Relaxed structures from a DFT study of O on P's site at the coherent twin boundary on (111) in GaP (F-43m); a rotation twin

They can include metastable forms, forms that only their symmetry keeps from distorting, and reference structures, such as a clean host or a free molecule. Many lattices were held, and may come from another functional. Learned potentials proposed many of the starting structures, and made any amorphous part.

A periodic cell with the fault and a point defect at one site (144 Ga, 1 O and 143 P atoms, charge +1), relaxed in r2SCAN:
288
Lattice="11.5961 -6.695 0 0 13.3901 0 0 0 37.8991" pbc="T T T"
P 3.866 -0.031 2.349
P 7.739 -0.002 2.349
P 1.905 3.366 2.349
P 5.827 3.366 2.349
P 3.866 6.706 2.349
P 11.59 6.693 2.349
P 5.8 -3.341 2.364
P 9.667 -3.349 2.364
P 9.661 3.346 2.364
P 0.006 6.696 2.364
P 7.727 6.696 2.364
P 1.931 10.049 2.364
Ga 3.866 2.234 2.8
Ga 9.67 -1.117 3.15
Ga 9.659 5.578 3.15
Ga 3.866 8.935 3.15
Ga 7.731 -4.461 3.158
Ga 11.587 -4.48 3.156
Ga 5.821 -1.113 3.156
Ga 7.742 2.215 3.156
Ga 1.945 5.6 3.156
Ga 5.787 5.6 3.156
Ga 0.001 8.929 3.158
Ga 1.912 12.277 3.156
P 7.732 -4.46 5.521
P 9.651 -1.105 5.512
P 1.994 -1.027 5.516
P 5.739 -1.027 5.516
P 0.105 2.244 5.515
P 7.628 2.244 5.515
P 1.977 5.488 5.515
P 5.755 5.488 5.515
P 9.678 5.59 5.512
P 0.001 8.93 5.521
P 3.866 8.914 5.512
O 3.867 2.236 5.869
Ga 9.715 -5.563 6.304
Ga 7.696 -2.192 6.305
Ga 11.588 -2.223 6.302
Ga 9.614 1.132 6.304
Ga 2.147 1.242 6.312
Ga 5.586 1.242 6.312
Ga 3.866 4.222 6.313
Ga 7.741 4.471 6.302
Ga 1.948 7.764 6.305
Ga 5.785 7.764 6.305
Ga 0.038 11.199 6.304
Ga 3.867 11.151 6.302
P 9.672 -5.57 8.66
P 3.866 -2.228 8.663
P 7.721 -2.226 8.66
P 1.969 1.138 8.663
P 5.764 1.138 8.663
P 9.656 1.125 8.66
P 3.866 4.426 8.664
P 0.002 4.465 8.663
P 7.73 4.465 8.663
P 1.931 7.803 8.66
P 5.801 7.803 8.66
P 0.011 11.164 8.66
Ga 0.014 0.01 9.438
Ga 7.719 0.01 9.438
Ga 3.866 6.683 9.439
Ga 9.663 -3.337 9.459
Ga 3.866 -0.003 9.492
Ga 11.589 0 9.459
Ga 1.929 3.353 9.493
Ga 5.804 3.353 9.492
Ga 9.666 3.358 9.458
Ga 7.739 6.695 9.459
Ga 1.94 10.04 9.459
Ga 5.793 10.04 9.459
P 9.661 -3.343 11.831
P 0.01 0.006 11.817
P 7.722 0.006 11.817
P 11.591 0.002 11.831
P 9.667 3.352 11.831
P 3.866 6.685 11.818
P 7.736 6.697 11.831
P 1.935 10.039 11.831
P 5.797 10.039 11.831
P 3.866 -0.003 11.855
P 1.93 3.35 11.855
P 5.802 3.35 11.855
Ga 9.67 -5.577 12.621
Ga 7.726 -2.227 12.621
Ga 11.589 -2.227 12.634
Ga 1.932 1.116 12.639
Ga 5.799 1.116 12.639
Ga 9.658 1.118 12.621
Ga 3.866 4.465 12.639
Ga 7.738 4.468 12.634
Ga 1.934 7.805 12.621
Ga 5.797 7.805 12.621
Ga 0.005 11.163 12.621
Ga 3.866 11.15 12.634
P 9.666 -5.58 14.983
P 7.73 -2.23 14.983
P 11.593 -2.231 14.993
P 1.932 1.115 14.996
P 5.799 1.115 14.996
P 9.661 1.115 14.983
P 3.865 4.464 14.996
P 7.734 4.464 14.993
P 1.934 7.808 14.983
P 5.797 7.808 14.983
P 0.001 11.16 14.983
P 3.865 11.155 14.993
Ga 7.731 -4.464 15.772
Ga 11.594 -4.463 15.782
Ga 5.798 -1.119 15.783
Ga 9.66 -1.115 15.78
Ga 3.865 2.231 15.784
Ga 7.732 2.232 15.782
Ga 1.931 5.58 15.782
Ga 5.8 5.579 15.783
Ga 9.667 5.58 15.78
Ga 0 8.926 15.772
Ga 3.865 8.922 15.78
Ga 1.933 12.271 15.783
P 11.595 -4.465 18.145
P 5.798 -1.119 18.145
P 9.662 -1.117 18.143
P 3.865 2.23 18.147
P 7.731 2.23 18.145
P 1.931 5.578 18.145
P 5.799 5.578 18.145
P 9.665 5.579 18.143
P 0 8.925 18.138
P 3.865 8.923 18.143
P 7.73 8.925 18.138
P 1.932 12.272 18.145
Ga 9.661 -3.349 18.932
Ga 3.865 -0.003 18.935
Ga 7.73 -0.002 18.935
Ga 11.594 -0.001 18.932
Ga 1.932 3.346 18.934
Ga 5.798 3.346 18.935
Ga 9.665 3.346 18.932
Ga 3.865 6.692 18.935
Ga 7.731 6.694 18.932
Ga 1.932 10.039 18.932
Ga 5.798 10.039 18.932
Ga 0 13.389 18.935
P 9.662 -3.35 21.298
P 3.865 -0.003 21.3
P 7.73 -0.003 21.3
P 11.595 -0.002 21.298
P 1.932 3.345 21.3
P 5.798 3.345 21.3
P 9.663 3.345 21.298
P 3.864 6.692 21.3
P 7.731 6.693 21.298
P 1.932 10.039 21.298
P 5.797 10.039 21.298
P -0.001 13.388 21.3
Ga 7.729 -2.235 22.087
Ga 11.594 -2.234 22.087
Ga 1.932 1.113 22.088
Ga 5.797 1.113 22.088
Ga 9.662 1.114 22.087
Ga 3.865 4.46 22.088
Ga 7.73 4.461 22.087
Ga 1.931 7.808 22.087
Ga 5.797 7.808 22.087
Ga 9.663 7.809 22.087
Ga 0 11.156 22.087
Ga 3.864 11.155 22.087
P 7.729 -2.235 24.455
P 11.595 -2.235 24.454
P 1.932 1.113 24.455
P 5.797 1.113 24.455
P 9.662 1.113 24.455
P 3.864 4.46 24.455
P 7.73 4.46 24.454
P 1.931 7.807 24.455
P 5.797 7.807 24.455
P 9.662 7.808 24.455
P -0.001 11.155 24.455
P 3.864 11.155 24.454
Ga 11.595 -4.467 25.241
Ga 5.797 -1.119 25.241
Ga 9.662 -1.119 25.241
Ga 3.864 2.228 25.242
Ga 7.729 2.229 25.241
Ga 11.595 2.228 25.241
Ga 1.931 5.576 25.241
Ga 5.797 5.576 25.241
Ga 9.662 5.576 25.241
Ga 3.864 8.923 25.241
Ga 7.729 8.923 25.241
Ga 1.931 12.271 25.241
P 11.595 -4.467 27.609
P 5.797 -1.119 27.609
P 9.662 -1.119 27.609
P 3.864 2.229 27.61
P 7.73 2.229 27.609
P 11.595 2.228 27.609
P 1.931 5.576 27.609
P 5.797 5.576 27.609
P 9.662 5.576 27.609
P 3.864 8.923 27.609
P 7.729 8.924 27.609
P 1.931 12.271 27.609
Ga 9.662 -3.35 28.399
Ga 3.864 -0.004 28.399
Ga 7.73 -0.003 28.4
Ga 11.594 -0.003 28.399
Ga 1.931 3.345 28.399
Ga 5.797 3.345 28.399
Ga 9.662 3.345 28.399
Ga 3.864 6.692 28.4
Ga 7.73 6.692 28.399
Ga 11.595 6.692 28.4
Ga 1.931 10.039 28.399
Ga 5.797 10.039 28.399
P 9.662 -3.349 30.782
P 3.865 -0.003 30.783
P 7.731 -0.002 30.783
P 1.931 3.346 30.783
P 5.798 3.346 30.783
P 9.663 3.346 30.782
P -0.001 6.694 30.782
P 3.865 6.694 30.783
P 7.731 6.694 30.782
P 1.932 10.04 30.782
P 5.797 10.04 30.782
P -0.001 13.388 30.783
Ga 11.595 -4.465 31.567
Ga 5.798 -1.119 31.567
Ga 9.664 -1.118 31.569
Ga 3.865 2.23 31.564
Ga 7.731 2.23 31.567
Ga 1.931 5.578 31.567
Ga 5.798 5.578 31.567
Ga 9.663 5.578 31.568
Ga 0 8.925 31.568
Ga 3.865 8.926 31.569
Ga 7.73 8.925 31.567
Ga 1.932 12.272 31.567
P 7.731 -4.464 33.939
P 11.594 -4.464 33.939
P 5.799 -1.119 33.939
P 9.663 -1.117 33.941
P 3.865 2.231 33.936
P 7.733 2.231 33.939
P 1.931 5.581 33.939
P 5.799 5.581 33.939
P 9.663 5.578 33.941
P 0 8.926 33.939
P 3.865 8.926 33.941
P 1.931 12.271 33.939
Ga 3.865 -2.232 34.721
Ga 7.732 -2.234 34.724
Ga 1.931 1.115 34.712
Ga 5.799 1.115 34.712
Ga 9.666 1.115 34.724
Ga 0 4.463 34.721
Ga 3.865 4.464 34.712
Ga 7.73 4.463 34.72
Ga 11.594 4.461 34.724
Ga 1.932 7.813 34.724
Ga 5.799 7.813 34.724
Ga 9.661 7.81 34.724
P 7.734 -2.234 37.098
P 11.591 -2.228 37.098
P 1.928 1.114 37.088
P 5.804 1.114 37.088
P 9.668 1.115 37.098
P 3.866 4.47 37.088
P 7.736 4.467 37.098
P 11.593 4.462 37.098
P 1.932 7.816 37.098
P 5.799 7.816 37.098
P 9.66 7.81 37.098
P 3.866 11.153 37.099
Ga 3.866 0 37.846
Ga 1.932 3.349 37.846
Ga 5.799 3.349 37.846
Ga 9.664 -3.352 37.89
Ga 5.803 -3.344 37.89
Ga 7.738 -0.003 37.878
Ga 9.664 3.342 37.889
Ga 0.006 6.698 37.89
Ga 3.866 6.704 37.878
Ga 7.726 6.699 37.89
Ga 11.59 6.692 37.878
Ga 1.928 10.047 37.89

A periodic cell with the fault and a point defect at one site (144 Ga, 1 O and 143 P atoms, charge +1), relaxed in r2SCAN:
288
Lattice="11.5961 -6.695 0 0 13.3901 0 0 0 37.8991" pbc="T T T"
Ga 3.877 0.044 0.044
Ga 1.977 3.335 0.044
Ga 5.796 3.346 0.007
P 5.808 -3.341 2.359
P 9.68 -3.341 2.36
P 0.003 0.001 2.351
P 7.737 0.005 2.359
P 5.815 3.357 2.394
P 9.686 3.353 2.351
P 0.011 6.7 2.359
P 3.873 6.697 2.359
P 7.747 6.711 2.351
P 1.947 10.052 2.36
P 3.88 0.066 2.455
P 1.998 3.326 2.455
Ga 7.742 -4.453 3.142
Ga 1.937 -1.102 3.123
Ga 5.803 -1.115 3.145
Ga 9.672 -1.108 3.138
Ga 0.015 2.227 3.123
Ga 7.759 2.242 3.131
Ga 1.936 5.583 3.145
Ga 5.822 5.598 3.131
Ga 9.668 5.581 3.138
Ga 0.015 8.93 3.142
Ga 3.877 8.929 3.138
Ga 3.952 2.281 3.377
O 4.171 2.407 5.392
P 7.693 -4.443 5.509
P 11.559 -4.445 5.497
P 9.653 -1.121 5.506
P 5.741 -1.027 5.504
P 7.706 2.25 5.492
P 1.982 5.484 5.504
P 5.802 5.548 5.492
P 9.667 5.58 5.507
P 0 8.883 5.509
P 3.856 8.919 5.506
P 1.931 12.232 5.497
Ga 5.658 1.28 6.183
Ga 3.939 4.258 6.184
Ga 7.691 -2.187 6.302
Ga 11.594 -2.216 6.314
Ga 9.632 1.105 6.301
Ga 11.569 4.419 6.312
Ga 7.74 4.468 6.297
Ga 1.952 7.753 6.302
Ga 5.773 7.788 6.301
Ga 9.612 7.809 6.312
Ga 3.878 11.147 6.314
Ga 1.615 0.932 6.427
P 5.729 1.148 8.575
P 3.859 4.387 8.575
P 7.702 -2.235 8.657
P 11.574 -2.237 8.666
P 1.921 1.109 8.701
P 9.638 1.11 8.657
P 11.581 4.443 8.668
P 7.715 4.454 8.659
P 1.916 7.786 8.657
P 5.781 7.791 8.657
P 9.639 7.807 8.668
P 3.85 11.141 8.666
Ga 7.681 0.01 9.407
Ga 3.85 6.646 9.407
Ga 9.638 -3.347 9.463
Ga 3.87 -0.024 9.457
Ga 11.571 -0.007 9.463
Ga 5.782 3.338 9.466
Ga 9.639 3.336 9.465
Ga 1.915 3.363 9.457
Ga 7.71 6.679 9.465
Ga 11.55 6.667 9.476
Ga 1.921 10.019 9.463
Ga 5.78 10.023 9.463
P 9.645 -3.352 11.832
P 3.854 -0.008 11.827
P 7.698 0.001 11.795
P 11.576 -0.008 11.831
P 1.921 3.341 11.827
P 5.784 3.339 11.833
P 9.648 3.339 11.834
P 3.85 6.665 11.795
P 7.717 6.685 11.834
P 11.581 6.686 11.841
P 1.921 10.028 11.832
P 5.782 10.027 11.831
Ga 7.709 -2.23 12.615
Ga 11.58 -2.238 12.626
Ga 1.922 1.109 12.625
Ga 5.783 1.11 12.63
Ga 9.636 1.105 12.617
Ga 11.584 4.447 12.63
Ga 3.853 4.452 12.63
Ga 7.717 4.455 12.632
Ga 1.924 7.79 12.615
Ga 5.775 7.791 12.617
Ga 9.644 7.807 12.63
Ga 3.852 11.147 12.626
P 7.718 -2.234 14.978
P 11.586 -2.239 14.986
P 1.923 1.109 14.985
P 5.787 1.109 14.988
P 9.647 1.106 14.979
P 3.854 4.456 14.989
P 7.719 4.456 14.991
P 11.585 4.456 14.989
P 1.925 7.8 14.978
P 5.782 7.801 14.979
P 9.652 7.805 14.989
P 3.854 11.152 14.986
Ga 11.586 -4.47 15.78
Ga 5.787 -1.123 15.781
Ga 9.651 -1.123 15.778
Ga 3.855 2.225 15.782
Ga 7.72 2.224 15.782
Ga 11.585 2.22 15.771
Ga 1.922 5.572 15.781
Ga 5.787 5.573 15.782
Ga 9.652 5.572 15.782
Ga 3.853 8.919 15.778
Ga 7.715 8.922 15.771
Ga 1.923 12.267 15.78
P 11.589 -4.468 18.144
P 5.791 -1.121 18.144
P 9.656 -1.121 18.142
P 3.858 2.227 18.145
P 7.724 2.227 18.145
P 11.589 2.225 18.137
P 1.925 5.575 18.144
P 5.79 5.575 18.145
P 9.657 5.575 18.145
P 3.858 8.922 18.142
P 7.721 8.923 18.137
P 1.926 12.27 18.144
Ga 9.655 -3.353 18.933
Ga 3.859 -0.005 18.937
Ga 7.724 -0.005 18.937
Ga 11.588 -0.005 18.935
Ga 1.926 3.343 18.937
Ga 5.791 3.343 18.937
Ga 9.658 3.342 18.935
Ga 3.858 6.691 18.937
Ga 7.724 6.692 18.935
Ga 11.59 6.691 18.937
Ga 1.924 10.037 18.933
Ga 5.791 10.038 18.935
P 9.659 -3.35 21.3
P 3.862 -0.002 21.302
P 7.727 -0.003 21.302
P 11.592 -0.002 21.301
P 1.929 3.345 21.302
P 5.794 3.345 21.302
P 9.66 3.345 21.301
P 3.861 6.693 21.302
P 7.727 6.694 21.301
P 11.592 6.693 21.302
P 1.928 10.04 21.3
P 5.794 10.04 21.301
Ga 7.727 -2.234 22.093
Ga 11.592 -2.234 22.092
Ga 1.929 1.114 22.093
Ga 5.795 1.114 22.093
Ga 9.66 1.114 22.093
Ga 3.862 4.461 22.093
Ga 7.728 4.462 22.092
Ga 11.593 4.461 22.093
Ga 1.928 7.809 22.092
Ga 5.795 7.809 22.093
Ga 9.66 7.809 22.093
Ga 3.861 11.156 22.092
P 9.663 -5.579 24.46
P 3.865 -2.232 24.46
P 7.73 -2.232 24.46
P 1.932 1.116 24.46
P 5.797 1.116 24.46
P 9.663 1.116 24.46
P -0.001 4.463 24.46
P 3.864 4.463 24.46
P 7.73 4.463 24.46
P 1.932 7.811 24.46
P 5.797 7.811 24.46
P -0.001 11.158 24.46
Ga 7.73 -4.463 25.25
Ga 1.932 -1.116 25.249
Ga 5.798 -1.116 25.249
Ga 9.663 -1.116 25.249
Ga -0.001 2.231 25.249
Ga 3.865 2.232 25.249
Ga 7.73 2.231 25.249
Ga 1.932 5.579 25.249
Ga 5.797 5.579 25.249
Ga 9.663 5.579 25.249
Ga -0.001 8.927 25.25
Ga 3.865 8.926 25.249
P 7.732 -4.462 27.618
P 1.934 -1.114 27.618
P 5.801 -1.114 27.618
P 9.665 -1.115 27.618
P 0.002 2.233 27.618
P 3.867 2.233 27.617
P 7.732 2.232 27.618
P 1.935 5.581 27.618
P 5.799 5.581 27.618
P 9.665 5.581 27.618
P 0.002 8.928 27.618
P 3.867 8.928 27.618
Ga 5.799 -3.345 28.41
Ga 9.666 -3.346 28.41
Ga 0.002 0.002 28.412
Ga 3.868 0.002 28.409
Ga 7.734 0.001 28.413
Ga 1.935 3.349 28.409
Ga 5.8 3.349 28.41
Ga 9.665 3.349 28.409
Ga 0.002 6.696 28.41
Ga 3.867 6.698 28.413
Ga 7.732 6.696 28.409
Ga 1.935 10.045 28.41
P 5.803 -3.343 30.793
P 9.67 -3.346 30.794
P 0.005 0.003 30.796
P 3.871 0.004 30.793
P 7.739 0.001 30.798
P 9.667 3.35 30.792
P 1.939 3.351 30.793
P 5.803 3.351 30.793
P 0.006 6.697 30.793
P 3.87 6.702 30.798
P 7.734 6.698 30.792
P 1.938 10.047 30.794
Ga 7.736 -4.46 31.578
Ga 1.94 -1.111 31.582
Ga 5.804 -1.112 31.582
Ga 9.674 -1.116 31.587
Ga 0.008 2.235 31.582
Ga 3.871 2.235 31.58
Ga 7.735 2.234 31.582
Ga 1.938 5.582 31.582
Ga 5.802 5.582 31.582
Ga 9.666 5.581 31.581
Ga 0.005 8.93 31.578
Ga 3.871 8.936 31.587
P 7.737 -4.459 33.947
P 0.007 8.93 33.947
P 1.941 -1.108 33.955
P 5.807 -1.11 33.955
P 9.681 -1.118 33.961
P 0.011 2.235 33.955
P 3.873 2.236 33.952
P 7.737 2.234 33.954
P 1.942 5.584 33.955
P 5.803 5.583 33.954
P 9.666 5.581 33.952
P 3.872 8.943 33.961
Ga 9.671 -5.575 34.728
Ga 7.742 -2.228 34.733
Ga 1.945 1.122 34.74
Ga 5.803 1.12 34.739
Ga 9.673 1.118 34.732
Ga 3.872 4.466 34.739
Ga 7.733 4.464 34.741
Ga 1.941 7.818 34.733
Ga 5.804 7.818 34.732
Ga 0.007 11.163 34.728
Ga 3.874 -2.212 34.755
Ga 0.021 4.461 34.755
P 9.673 -5.573 37.099
P 3.876 -2.197 37.139
P 7.744 -2.227 37.105
P 1.946 1.123 37.12
P 5.808 1.122 37.116
P 9.676 1.117 37.104
P 0.036 4.455 37.139
P 3.876 4.468 37.116
P 7.732 4.464 37.119
P 1.944 7.82 37.105
P 5.806 7.82 37.104
P 0.01 11.163 37.099
Ga 5.808 -3.337 37.888
Ga 9.678 -3.343 37.887
Ga 0.007 0.003 37.878
Ga 7.744 0.003 37.888
Ga 9.676 3.351 37.88
Ga 0.014 6.698 37.888
Ga 3.875 6.704 37.888
Ga 7.74 6.703 37.88
Ga 1.944 10.053 37.887

A periodic cell with the fault and a point defect at one site (144 Ga, 1 O and 143 P atoms, charge +1), relaxed in r2SCAN:
288
Lattice="11.5961 -6.695 0 0 13.3901 0 0 0 37.8991" pbc="T T T"
Ga 3.863 0.035 0.028
Ga 1.958 3.333 0.028
Ga 5.767 3.333 0.027
P 11.59 -6.692 2.359
P 5.792 -3.345 2.363
P 9.656 -3.345 2.363
P 3.859 0.038 2.436
P 7.724 0.003 2.359
P 11.59 0.004 2.363
P 1.955 3.334 2.435
P 5.763 3.334 2.435
P 9.658 3.35 2.363
P 3.859 6.697 2.359
P 7.724 6.699 2.363
P 1.926 10.045 2.363
Ga 11.583 -4.462 3.143
Ga 5.795 -1.117 3.143
Ga 9.656 -1.112 3.142
Ga 7.73 2.234 3.143
Ga 1.924 5.588 3.143
Ga 5.793 5.587 3.143
Ga 9.658 5.583 3.142
Ga 3.859 8.929 3.142
Ga 1.923 12.273 3.143
Ga 7.724 -4.461 3.151
Ga 11.59 2.235 3.151
Ga 3.858 2.236 3.342
P 1.972 -1.057 5.504
P 5.741 -1.057 5.504
P 9.644 -1.106 5.508
P 0.062 2.249 5.503
O 3.851 2.237 5.52
P 7.65 2.25 5.503
P 11.587 2.236 5.516
P 1.947 5.514 5.504
P 5.764 5.513 5.504
P 9.664 5.589 5.508
P 3.856 8.918 5.509
P 7.721 8.93 5.516
Ga 2.074 1.207 6.242
Ga 5.638 1.208 6.242
Ga 3.855 4.29 6.242
Ga 9.689 -5.57 6.305
Ga 7.7 -2.2 6.305
Ga 11.577 -2.222 6.303
Ga 9.619 1.125 6.305
Ga 7.732 4.473 6.303
Ga 1.936 7.781 6.305
Ga 5.776 7.78 6.305
Ga 3.857 11.15 6.303
Ga 0.013 11.19 6.305
P 1.974 1.148 8.611
P 5.738 1.148 8.611
P 3.856 4.407 8.61
P 9.662 -5.568 8.658
P 7.71 -2.226 8.658
P 11.586 -2.228 8.66
P 9.647 1.127 8.658
P 7.722 4.467 8.66
P 1.92 7.803 8.658
P 5.792 7.803 8.658
P 0.002 11.164 8.658
P 3.856 11.159 8.66
Ga 0.011 0.015 9.416
Ga 7.702 0.015 9.416
Ga 3.857 6.674 9.416
Ga 9.653 -3.336 9.459
Ga 3.856 -0.003 9.468
Ga 11.579 0 9.459
Ga 1.919 3.353 9.468
Ga 5.793 3.353 9.468
Ga 9.656 3.359 9.459
Ga 7.73 6.695 9.459
Ga 1.93 10.039 9.459
Ga 5.783 10.039 9.459
P 9.653 -3.341 11.829
P 0.008 0.011 11.8
P 3.858 0 11.834
P 7.708 0.011 11.8
P 11.583 0.002 11.829
P 1.924 3.349 11.834
P 5.791 3.349 11.834
P 9.659 3.354 11.829
P 3.858 6.678 11.8
P 7.729 6.697 11.829
P 1.928 10.039 11.829
P 5.788 10.039 11.829
Ga 9.666 -5.576 12.614
Ga 7.717 -2.222 12.614
Ga 11.585 -2.228 12.627
Ga 1.927 1.118 12.629
Ga 5.789 1.118 12.629
Ga 9.647 1.119 12.614
Ga 3.858 4.462 12.629
Ga 7.727 4.467 12.627
Ga 1.929 7.803 12.614
Ga 5.787 7.803 12.614
Ga -0.001 11.167 12.614
Ga 3.858 11.155 12.627
P 9.663 -5.58 14.977
P 7.725 -2.227 14.977
P 11.592 -2.231 14.987
P 1.929 1.116 14.988
P 5.794 1.116 14.988
P 9.655 1.115 14.977
P 3.861 4.464 14.988
P 7.727 4.464 14.987
P 11.593 4.468 14.977
P 1.932 7.808 14.977
P 5.791 7.808 14.977
P 3.861 11.158 14.987
Ga 11.592 -4.463 15.779
Ga 5.794 -1.116 15.78
Ga 9.658 -1.115 15.777
Ga 3.862 2.232 15.78
Ga 7.727 2.232 15.779
Ga 11.592 2.232 15.766
Ga 1.928 5.58 15.779
Ga 5.795 5.58 15.779
Ga 9.661 5.58 15.776
Ga 3.862 8.925 15.776
Ga 7.727 8.927 15.766
Ga 1.929 12.274 15.779
P 7.73 -4.464 18.133
P 5.798 -1.117 18.143
P 9.663 -1.116 18.141
P -0.001 2.23 18.143
P 3.865 2.231 18.144
P 7.731 2.231 18.143
P 1.932 5.579 18.143
P 5.798 5.578 18.143
P 9.664 5.579 18.141
P 0 8.925 18.133
P 3.865 8.925 18.14
P 1.932 12.273 18.143
Ga 9.662 -3.349 18.932
Ga 0 -0.001 18.935
Ga 3.865 -0.002 18.935
Ga 7.731 -0.001 18.935
Ga 1.932 3.347 18.935
Ga 5.799 3.347 18.935
Ga 9.665 3.346 18.932
Ga -0.001 6.695 18.932
Ga 3.866 6.694 18.935
Ga 7.732 6.695 18.932
Ga 1.932 10.04 18.932
Ga 5.799 10.04 18.932
P 5.801 -3.35 21.299
P 9.666 -3.35 21.299
P 0.003 -0.002 21.301
P 3.868 -0.002 21.301
P 7.734 -0.002 21.301
P 1.936 3.346 21.301
P 5.801 3.345 21.301
P 9.667 3.345 21.299
P 0.003 6.694 21.299
P 3.869 6.693 21.301
P 7.734 6.694 21.299
P 1.935 10.04 21.299
Ga 9.667 -5.581 22.091
Ga 3.869 -2.235 22.091
Ga 7.734 -2.234 22.091
Ga 1.936 1.114 22.092
Ga 5.801 1.114 22.092
Ga 9.667 1.114 22.091
Ga 0.003 4.462 22.091
Ga 3.869 4.461 22.092
Ga 7.735 4.462 22.09
Ga 1.936 7.809 22.091
Ga 5.802 7.809 22.091
Ga 0.004 11.156 22.091
P 9.669 -5.581 24.459
P 3.871 -2.234 24.459
P 7.736 -2.234 24.459
P 1.938 1.113 24.46
P 5.804 1.113 24.46
P 9.669 1.114 24.46
P 0.005 4.461 24.459
P 3.871 4.461 24.46
P 7.736 4.461 24.459
P 1.938 7.808 24.459
P 5.804 7.808 24.459
P 0.006 11.156 24.459
Ga 7.736 -4.466 25.249
Ga 1.938 -1.118 25.249
Ga 5.804 -1.118 25.249
Ga 9.669 -1.118 25.249
Ga 0.005 2.229 25.249
Ga 3.871 2.229 25.249
Ga 7.736 2.229 25.249
Ga 1.938 5.577 25.249
Ga 5.803 5.577 25.248
Ga 9.669 5.577 25.248
Ga 0.005 8.924 25.249
Ga 3.871 8.924 25.248
P 7.737 -4.465 27.618
P 1.938 -1.117 27.618
P 5.805 -1.117 27.618
P 9.67 -1.118 27.618
P 0.006 2.229 27.618
P 3.872 2.23 27.618
P 7.737 2.229 27.618
P 1.94 5.577 27.618
P 5.804 5.577 27.618
P 9.67 5.577 27.618
P 0.006 8.925 27.618
P 3.871 8.925 27.618
Ga 5.804 -3.349 28.41
Ga 9.67 -3.349 28.41
Ga 0.005 -0.003 28.414
Ga 3.871 -0.002 28.41
Ga 7.737 -0.003 28.413
Ga 1.938 3.345 28.41
Ga 5.804 3.345 28.41
Ga 9.669 3.346 28.41
Ga 0.006 6.692 28.41
Ga 3.871 6.694 28.413
Ga 7.736 6.692 28.41
Ga 1.939 10.041 28.41
P 5.803 -3.347 30.794
P 9.669 -3.349 30.794
P 0.002 -0.002 30.799
P 3.87 -0.001 30.794
P 7.738 -0.002 30.799
P 1.938 3.347 30.794
P 5.803 3.347 30.793
P 9.667 3.346 30.794
P 0.006 6.693 30.794
P 3.87 6.697 30.799
P 7.734 6.693 30.794
P 1.938 10.043 30.794
Ga 7.735 -4.464 31.579
Ga 1.938 -1.116 31.584
Ga 5.802 -1.116 31.584
Ga 9.673 -1.119 31.586
Ga 0.006 2.231 31.583
Ga 3.87 2.231 31.58
Ga 7.734 2.231 31.583
Ga 1.938 5.578 31.583
Ga 5.802 5.578 31.583
Ga 9.664 5.576 31.586
Ga 0.005 8.926 31.58
Ga 3.87 8.931 31.586
P 7.733 -4.463 33.949
P 0.002 8.927 33.95
P 1.934 -1.114 33.957
P 5.801 -1.114 33.957
P 9.674 -1.121 33.961
P 0.003 2.231 33.957
P 3.867 2.232 33.953
P 7.731 2.23 33.956
P 1.936 5.58 33.957
P 5.798 5.579 33.956
P 9.656 5.574 33.961
P 3.867 8.938 33.961
Ga 7.735 -2.232 34.734
Ga 1.936 1.118 34.739
Ga 5.797 1.118 34.739
Ga 9.667 1.114 34.734
Ga 3.867 4.461 34.739
Ga 11.595 4.463 34.735
Ga 1.935 7.814 34.734
Ga 5.799 7.814 34.734
Ga 9.663 7.809 34.734
Ga 3.867 -2.219 34.754
Ga 0.013 4.458 34.753
Ga 7.721 4.457 34.753
P 3.863 -2.207 37.137
P 7.732 -2.231 37.106
P 1.931 1.118 37.118
P 5.796 1.117 37.118
P 9.664 1.115 37.106
P 0.017 4.454 37.137
P 3.863 4.465 37.118
P 7.709 4.454 37.137
P 11.59 4.464 37.106
P 1.931 7.817 37.107
P 5.795 7.817 37.106
P 9.658 7.809 37.106
Ga 5.797 -3.342 37.892
Ga 9.664 -3.35 37.891
Ga 7.733 -0.001 37.889
Ga 9.658 3.346 37.891
Ga 0.002 6.696 37.891
Ga 3.863 6.702 37.889
Ga 7.724 6.696 37.891
Ga 11.589 6.694 37.889
Ga 1.928 10.049 37.891
